DFT results

At the r²SCAN with HSE06 band edges level, P on S's site in CuSCN (P63mc) shows a number of unpaired spins in charge state 0 of 1 and a number of unpaired spins in charge state -1 of 0.00.

According to r²SCAN with HSE06 band edges, vanadium replacing Ti in monoclinic Al4TiO8 (C2/m) has a number of unpaired spins in charge state +1 of 0.00, a number of unpaired spins in charge state 0 of 1 and a number of unpaired spins in charge state -1 of 2.

At the r²SCAN with HSE06 band edges level, Eu on Ba's site in BaAl4O7 (Pnma) shows a number of unpaired spins in charge state +1 of 6 and a number of unpaired spins in charge state 0 of 7.

At the r²SCAN+rVV10 with HSE06 band edges level, a missing B atom in orthorhombic BaB2Se4 (Cccm) shows a number of unpaired spins in charge state +2 of 1, a number of unpaired spins in charge state +1 of 0.00, a number of unpaired spins in charge state 0 of 1, a number of unpaired spins in charge state -1 of 0.00, a number of unpaired spins in charge state -2 of 1 and a number of unpaired spins in charge state -3 of 0.00.

At the r²SCAN with HSE06 band edges level, a missing O atom in monoclinic Ca5(BO3)3F (Cm) (on the 4b lattice site at 0.43, 0.23, 0.24) (remark: further charges may be stable) shows a number of unpaired spins in charge state +2 of 0.00, a number of unpaired spins in charge state +1 of 1 and a number of unpaired spins in charge state 0 of 0.00.

According to r²SCAN with HSE06 band edges, N on O's site in Rb4ThMo4O16 (C2/c) (site 8f at 0.06 0.44 0.37) (remark: further charges may be stable) has a number of unpaired spins in charge state +3 of 0.00, a number of unpaired spins in charge state +2 of 1, a number of unpaired spins in charge state +1 of 0.00 and a number of unpaired spins in charge state -1 of 0.00.

According to r²SCAN with HSE06 band edges, a missing N atom in orthorhombic Zn2TaN3 (Cmc21) (on the 8b lattice site at 0.16, 0.17, 0.38) has a number of unpaired spins in charge state +3 of 0.00, a number of unpaired spins in charge state +2 of 1, a number of unpaired spins in charge state +1 of 0.00, a number of unpaired spins in charge state 0 of 1, a number of unpaired spins in charge state -1 of 0.00 and a number of unpaired spins in charge state -2 of 1.

According to r²SCAN with HSE06 band edges, a H interstitial in cubic Cu6TaNbSe8 (F-43m) has a number of unpaired spins in charge state +1 of 0.00, a number of unpaired spins in charge state 0 of 1 and a number of unpaired spins in charge state -1 of 0.00.